interstitial O in non-crystalline In$_2$O$_3$, at a site where it rests at charge 0 as a peroxide ion, with O bonded to In at 2.16 Å, In at 2.22 Å, and O bonded to In at 2.11 Å, In at 2.33 Å, In at 2.53 Å by DD-PBE0 (remark: a learned potential made the glass; not checked against measurements, and a related check on crystals missed; one site in one model) => transition level below conduction band (0/-2) 0.57 eV, transition level above valence band (0/-2) 2.09 eV
reaction Co(CH2CHCH2)(CO)3(g) + 2 SiH4(g) → CoSi2(s) + 3/4 CH3CHCH2(g) + 3/8 C2H4(g) + 3 CO(g) + 7/2 H2(g) by r2SCAN+rVV10//rev-vdW-DF2 (remark: this method missed its lab check, putting depositions too far uphill) => electronic reaction energy 0.52 eV, reaction free energy with each gas at 1 bar (200 °C) -2.49 eV, reaction free energy with each gas at 1 bar (300 °C) -3.07 eV, reaction free energy with each gas at 1 bar (400 °C) -3.65 eV